Calculated properties

crystal	symmetry	system	functional	result
tetragonal ZnNiTi2	P4/mmm	-	GGA-PBEsol	density 6.524 g/cm³; mean distance to the nearest neighbour 2.605 Å; lattice constant a 3.037 Å; lattice constant c 6.064 Å; mean distance from the Ni site to its 14 nearest neighbours 2.776 Å
rhombohedral Li2Na2OTe	R3m	-	r²SCAN	mean electron effective mass 0.33 electron masses
trigonal AlScN2	P3m1	at 15 GPa	GGA-PBE	volume 11.1 Å³ per atom
trigonal Pt2RuMo3Si3	P3m1	on the lattice of Mo3RuNi2Si3	GGA-PBE	density of states within about 0.2 eV of the Fermi level 0.309 states/eV per atom